2H-MoS2 [P6_3/mmc], F_{S}–H_{i}, 2H polytype, at the measured lattice, charge 0, Cs symmetry, atom: the defect's H, with 1 Mo and 1 F as neighbours | DFT (r2SCAN) | angle at the hydrogen atom between its bonds to Mo and F: 137 degrees